LaIr3Ni2 (space group P6/mmm)
functional: r²SCAN
average volume per atom: 16.2 A^3/atom

MgZn4S3Se2 (space group R3m)
functional: r²SCAN
average volume per atom: 21.4 A^3/atom

Pb2Cd2SnS5 (space group I4mm), biaxially strained by -0.5% in the (110) plane
functional: GAM
average volume per atom: 26.2 A^3/atom

NbOF2 (space group P4/mmm)
functional: v2-sregTM
near-Fermi-level density of states (DOS, window half-width ≈ 0.4 eV): 0.497 states/eV per atom

TiZr2S5Se (space group Cm), biaxially strained by -2.25% in the (001) plane
functional: LDA (VWN)
remark: doubtful: the gap is so narrow that the bands may be crossed or inverted
theoretical minimum direct band gap: 0.370 eV

BaCa2Ag2Ga2 (space group R-3m)
functional: LDA+SOC
near-Fermi-level density of states (DOS, window half-width ≈ 0.2 eV): 0.836 states/eV per atom

Li9NSe3 (space group Pm-3m)
functional: PBEsol
incompressibility: 44 GPa

Zr2Ta3Cr (space group R-3m)
functional: LAK
reflectivity R(λ = 589 nm): 56.97 %
real part of the complex refractive index at 589 nm: 3.724
optical extinction coefficient at a wavelength of 589 nm: 3.508
real part of the complex refractive index at 193 nm: 1.504
optical extinction coefficient at a wavelength of 193 nm: 2.553

gamma-TeO2 (space group P212121)
functional: SG4
lowest photon energy hν with α ≥ 10 μm⁻¹: 3.304 eV
reflectivity R(λ = 589 nm): 19.69 %
real part of the complex refractive index at 589 nm: 2.595
optical extinction coefficient at a wavelength of 589 nm: 0.000
real part of the complex refractive index at 193 nm: 1.988
optical extinction coefficient at a wavelength of 193 nm: 1.667
experiment: TeO2 (paratellurite, P41212): refractive index 2.41 (single crystal)

Pd2InSn (space group P4/mmm)
functional: r²SCAN
formation enthalpy: -0.28 eV/atom

CuTi2Sb3 (space group P-4m2), [100], [001] shear strain component = +5.4%
functional: r²SCAN
theoretical band gap Eg: 0.00 eV

CaTiN2O8 (space group C2/m)
functional: r²SCAN
average volume per atom: 10.8 A^3/atom

Rb2KAg3Sb2 (space group R-3m)
functional: r²SCAN
average volume per atom: 33.4 A^3/atom

BaFeS2O8 (space group P-3m1), uniaxial strain ε = +1.5% along [0001]
functional: vdW-DF
net magnetic moment μ: 0.33 μ_B/atom

Mg2GdLi (space group I4/mmm)
functional: PBEsol
density ρ: 3.678 g/cm^3
average distance from each atom to its closest neighbor: 3.149 Å
a: 5.185 Å
c: 7.147 Å
avg. NN distance at the Li site (8 neighbors): 3.149 Å

InBi3Se2Te4 (space group Imm2)
functional: r²SCAN
a: 4.350 Å
unit-cell edge length b: 6.282 Å
c: 22.98 Å
density ρ: 7.457 g/cm^3
average distance from each atom to its closest neighbor: 3.033 Å

In2AlSb3 (space group Cm)
functional: SevenNet-0 (machine-learned potential)
formation enthalpy: -0.13 eV/atom

AgAu4InSn2 (space group Pmm2)
functional: PBEsol
remark: doubtful
unit-cell edge length b: 6.293 Å

Au3Ge (space group Pm-3m)
functional: PBEsol
density ρ: 15.91 g/cm^3
average distance from each atom to its closest neighbor: 2.904 Å
a: 4.107 Å
shortest Au nearest-neighbor distance: 2.904 Å

Mn3Zn11 (space group Immm), biaxially strained by -2% in the (001) plane
functional: optPBE-vdW
net magnetic moment μ: 0.55 μ_B/atom

TaAs2 (space group C2/m), uniaxial strain ε = -3% along [010]
functional: PET-OMAD-S (machine-learned potential)
average volume per atom: 17.4 A^3/atom

UIrGa5 (space group P4/mmm)
functional: r²SCAN
near-Fermi-level density of states (DOS, window half-width ≈ 0.2 eV): 0.406 states/eV per atom

V3Ir2 (space group P4/mmm)
functional: PBEsol
density ρ: 13.40 g/cm^3
average distance from each atom to its closest neighbor: 2.587 Å
a: 2.795 Å
c: 17.05 Å
avg. NN distance at the Ir site (8 neighbors): 2.644 Å

Pd6BiAs (space group R-3m), +1.5% [0001] uniaxial strain, lateral dimensions fixed
functional: MACE-MPA-0 (machine-learned potential)
elastic strain energy: 2.260 meV per atom
σ (uniaxial, tension positive): 2.773 GPa